DFT results

1. rhombohedral YLuSe2F2 (space group R-3m), +1.6% isotropic strain within the (0001) plane: r2SCAN+D3(BJ) theoretical smallest direct gap 3.310 eV